Computed values

monoclinic hafnium dioxide, niobium on the hafnium site adjacent to the oxygen self-interstitial, charge 0, spin 1/2, about C1 symmetry, nucleus: Hf with 8 O at 2.04 to 2.36 Å, 2.18 Å from the atom with the most spin
functional: DD-PBE0 on HSE06 geometries
remark: this charge is never the stable one; the isotropic part lacks core polarization
isotropic hyperfine coupling constant of ¹⁷⁷Hf: -20.2 MHz
axial part (A∥ − A_iso)/2 of the ¹⁷⁷Hf hyperfine tensor: -0.66 MHz